DFT results

SnGe3 in P-4m2, dilute Cr solute; r2SCAN (remark: it replaces Ge; with a chemical potential of 0.0 eV for the replaced atom); solution enthalpy referenced to the pure solute element 1.45 eV
PbBi₂Te₄ in #166; HSE06; calculated monolayer band gap 1.46 eV